Simulation summary

Calculations on gaseous BHCl2⁻ (doublet, anion of: dichloroborane) with ωB97X-D3(BJ) yield a Hirshfeld partial charge on boron of -0.23 e, a Hirshfeld partial charge on hydrogen of -0.13 e, a Hirshfeld charge per Cl atom of -0.32 e, a Hirshfeld spin population on the B atom of 0.71, a Hirshfeld spin population on the H atom of 0.06 and a Hirshfeld spin population per Cl atom of 0.11.

Calculations on an O atom (neighbours Ga at 1.90 Å (which has 5 O), Ga at 1.99 Å (4 O), In at 2.13 Å (6 O), In at 2.43 Å (6 O); 2.79 Å from the defect) at an O vacancy (charge +2; the missing O was bonded to 1 In and 2 Ga; nearest metals Ga at 2.3 Å, Ga at 2.4 Å, In at 2.4 Å, Ga at 3.1 Å and Ga at 3.1 Å) in amorphous In-Ga oxide (In:Ga = 2:1) with LAK on r2SCAN geometries (remark: such values missed their lab check; a learned potential made the glass; the structure isn't a minimum in HSE06; includes a lasting rearrangement of the glass) yield a NQCC C_Q for ¹⁷O of -3.23 MHz and a ηQ of 0.42.

Calculations on Mo(cyclo-CCHCHCHCH)(CH2CHCH2)(CO)2(ads) on Mo(110) with rev-vdW-DF2 (remark: this method missed its lab check) yield a ΔE_form (ref. Mo(s), CH4(g), H2O(g), H2(g)) of 7.34 eV.

Calculations on the etch step (*Si)(*SiH)2SiF + HCl(g) → (*Si)(*SiH)SiClF + *SiH2 (HCl breaking the Si-Si chain bond) on Si(110) with a single hydrogen atom chemisorbed on each first-layer silicon atom (1.25 nm² slab model) with transition-state theory on HSE06-D3(BJ)//r2SCAN+rVV10 with a CCSD(T) cluster correction (remark: r2SCAN+rVV10 missed its lab check on barriers) yield a decadic logarithm of the barrier-crossing frequency per vacant site in s⁻¹ from the gas at 1 Torr and 25 °C of -28.0, a decadic logarithm of the barrier-crossing frequency per vacant site in s⁻¹ from the gas at 1 Torr and 250 °C of -14.7, a decadic logarithm of the barrier-crossing frequency per vacant site in s⁻¹ from the gas at 1 Torr and 600 °C of -7.5, a log10 k (k in s⁻¹, reaction from the adsorbed state, 25 °C) of -21.9 and a log10 k (k in s⁻¹, reaction from the adsorbed state, 250 °C) of -7.4.

Calculations on a B interstitial defect in Cu (copper) (No. 225) (minimum-energy position, CN = 6 (B–Cu), via dissociation of B2H6 into dissolved B and free H2) with RPBE on rescaled r2SCAN geometries (remark: the same calculation in r2SCAN missed its lab check on heats of solution) yield a solution energy without ZPE correction of 1.76 eV and a heat of solution with the ZPE correction calculated in r2SCAN of 1.44 eV.

With hybrid DFT (HSE06), we obtain for near-interface oxygen vacancy in a-HfO2/a-InGaZnO4 (6.3 Å into the amorphous InGaZnO4 from interface 1, total charge +2, reaction: H in the O vacancy + H on a nearby anion → the vacancy + H2) (remark: one path at one site in one model; the end was held apart, and is no minimum; the H2 is bound to the site; a doubtful saddle; no saddle lies above both ends; not checked against measurements) an energy of the transition state relative to the final state of 0.00 eV.

With HSE06 on r2SCAN geometries, we obtain for a Zn atom (bonded to 4 O; 3.06 Å from the defect) at an O vacancy holding two H (charge +2; as one H on metal and a hydroxyl; the missing O was bonded to 2 In and 2 Zn; nearest metals Zn at 1.8 Å, Zn at 2.3 Å, In at 2.5 Å, In at 2.6 Å and Zn at 2.8 Å) in a-InZnO (In:Zn = 1:3) (remark: such values missed their lab check; a learned potential made the glass) a ⁶⁷Zn NQCC (C_Q) of 27.5 MHz.

Calculations on self-trapped holes (a peroxide at charge +2) in amorphous In-Ga-Zn oxide (In:Ga:Zn = 2:1:2) (on atoms within a few Å of an O site at the top of the valence band, originally bonded to Ga at 1.90 Å, Zn at 1.94 Å, Zn at 2.04 Å, In at 2.11 Å) with HISS (remark: a learned potential made the glass; not checked against measurements, and a related check on crystals missed; one site in one model; includes a lasting rearrangement of the glass) yield an Ec − ε(0/+2) of 2.11 eV and an ε(0/+2) − Ev of 1.18 eV.